At the one-shot HSE06 on r2SCAN+rVV10 orbitals and geometries level, a free-standing HfO2 slab (parent phase: tetragonal P42/nmc, orientation: (100), cation layers: 8) (Miller indices referred to a 3.6 × 3.6 × 5.2 Å cell, clean surface) (remark: not checked against measurements; the film left that phase as it relaxed, and what it became depends on the search) shows a surface excess energy per unit area relative to the parent crystal, averaged over both sides of 1.176 J m-2 and an energy above the bulk monoclinic (P21/c) polymorph of 492.9 meV per cation.

At the PBEsol on r2SCAN+rVV10 geometries level, an isolated slab with 6 metal-atom layers built from bulk ferroelectric Pca21 Hf0.5Zr0.5O2 in the (001) orientation (polar along c, alternating Hf/Zr cation planes, 26 Å² surface cell with 4 H2O added per face, faces named after the polarization direction as cut) (remark: not checked against measurements; the film left that phase as it relaxed, and what it became depends on the search) shows a slab energy in excess of the bulk crystal and free H2O at 0 K, divided by the total area of both surfaces of -1.088 J m-2 and an energy with respect to the bulk monoclinic (P21/c) phase and isolated H2O at 0 K of -243.6 meV per cation.

According to PBEsol on r2SCAN+rVV10 geometries, a free-standing (011) film of 8 cation layers cut from polar orthorhombic (Pca21) ZrO2 (polar axis c, with 1 × (O replaced by 2 F) on each face per 38 Å² cell, faces named by its polarization as cut) (remark: not checked against measurements; the film left that phase as it relaxed, and what it became depends on the search) has an area-normalized excess energy ΔE/2A (average of both faces, relative to the crystal and free HF and H2O at 0 K) of 0.371 J m-2, a formation energy relative to bulk monoclinic P21/c and gas-phase HF and H2O at 0 K of 161.9 meV per cation and a vacuum level difference between the polar faces (positive minus negative) of -0.09 eV.